Q: What does r2SCAN meta-GGA give for V2Mn4Al3 [I4/mmm]?
A: The D_calc is 5.39 g/cc, the decomposition energy (negative if stable) is 85 meV per atom, the cohesive energy per atom is 3.94 eV per atom and the total density of states (TDOS) at EF is 0.50 per eV per atom.

Task: estimate the HSE06+D3 result for trigonal Hg2Ga(BC4N4)3(CN)4 [P3m1].
Answer: calculated electronic band gap Eg with SOC included 6.06 eV, D_calc 2.29 g/cc and decomposition energy (negative if stable) 711 meV per atom